* sinoite (Si2N2O), P = 1.5 GPa: DFT-PBEsol maximum first-shell bond length around oxygen 1.631 Å, relative change in volume ΔV/V_0 -1.211 %